Computed values

Task: estimate the GW (G₀W₀@PBE) result for LiPSe₂ [Cc] (in the unit cell of LiAsSe₂).
Answer: computed VBM–CBM gap 1.80 eV

Task: estimate the PBE result for ordered Ge₁.₅Si₁.₅N₄ [C2] (+2.4% (010) biaxial strain, out-of-plane dimension fixed).
Answer: average nearest-neighbour interatomic distance 1.798 Å, shortest Ge–X distance (X in the first shell) 1.873 Å and d_max from Ge to its first coordination shell 1.918 Å